crystal & system & functional & remark & result \\
\hline
Zr segregated at the Σ7 (21-30)[0001] symmetric tilt grain boundary in hcp Ru & replacing Ru at the most compressed boundary site, coverage of one solute atom per 0.61 nm² & r²SCAN & this method missed its lab check & segregation energy ΔE$_{seg}$ from a bulk Ru substitutional site (negative if bound) -0.32 eV \\
Ta at the coincidence interface of Ru(0001) with bcc Ta(110) & substituting on the most compressed Ru site, one solute atom per 0.76 nm², matched at 6:5 surface cells, rotated by 19.5°, Ta strained by 0.2% and -1.8% & r²SCAN & not checked against measurements; an idealized interface, with no sites tried inside the Ta & segregation energy ΔE$_{seg}$ from a bulk Ru substitutional site (negative if bound) 0.04 eV \\
molybdenum at the coincidence interface joining Ru(0001) to β-Si$_3$N$_4$(0001) & most compressed Ru site, solute density 1/1.58 nm⁻², coincidence cell 25:3, twist 30°, ε(Si$_3$N$_4$) = 2.6%, 2.6% & r²SCAN & not checked against measurements; an idealized interface, with no sites tried inside the Si3N4 & segregation energy ΔE$_{seg}$ from a bulk Ru substitutional site (negative if bound) -0.29 eV \\
W at the coincidence interface of Ru(0001) with two sheets of graphene & substituting on the most open Ru site, one solute atom per 0.82 nm², matched at 13:16 surface cells, rotated by 13.9°, graphene strained by -1% and -1% & r2SCAN+rVV10 & not checked against measurements; an idealized interface, with no sites tried inside the graphene & segregation energy ΔE$_{seg}$ from a bulk Ru substitutional site (negative if bound) 0.13 eV \\
Ta at the coincidence interface of Ru(0001) with Si-terminated 3C-SiC(111) & one solute atom per 0.76 nm², matched at 4:3 surface cells, rotated by 30°, SiC strained by 1.4% and 1.4% & r²SCAN & not checked against measurements; an idealized interface, with no sites tried inside the SiC & minimum segregation energy over all sites, relative to a substitutional site in bulk Ru (negative if bound) -0.90 eV \\
aluminum at the coincidence-lattice interface of ruthenium (0001) with the nitrogen-terminated (111) face of TiN & 1 solute per 1.01 nm², 16:13 surface unit cell match, twist angle 13.9°, TiN strain 0.3% and 0.3% & RPBE & not checked against measurements; an idealized interface, with no sites tried inside the TiN & minimum segregation energy over all sites, relative to a substitutional site in bulk Ru (negative if bound) -0.83 eV \\
S at the coincidence interface of Ru(0001) with Al-terminated α-Al2O3(0001) & 1 solute per 0.76 nm², 3:1 surface unit cell match, twist angle 30°, Al$_2$O$_3$ strain -1.6% and -1.6% & RPBE & not checked against measurements; an idealized interface, with no sites tried inside the Al2O3; the cell's two interfaces act on each other across the thin layer; a lower structure may exist & minimum segregation energy over all sites, relative to a substitutional site in bulk Ru (negative if bound) -1.67 eV \\
Mn at the Ru(0001)/O-terminated α-quartz SiO$_2$(0001) coincidence interface & most open Ru site substituted (one solute per 0.82 nm²), 13:4 commensurate cells, misorientation 13.9°, SiO$_2$ strains -0.9% and -0.9% & r²SCAN & not checked against measurements; an idealized interface, with no sites tried inside the SiO2; the solute relaxes over 1 Å off that site & segregation energy ΔE$_{seg}$ from a bulk Ru substitutional site (negative if bound) -1.41 eV \\
Ta impurity at the Ru(0001)/Ti(0001) CSL interface & substituting on the most open Ru site, one solute atom per 1.01 nm², matched at 16:13 surface cells, rotated by 13.9°, Ti strained by 2.2% and 2.2% & r²SCAN & not checked against measurements; an idealized interface, with no sites tried inside the Ti & segregation energy ΔE$_{seg}$ from a bulk Ru substitutional site (negative if bound) 0.49 eV \\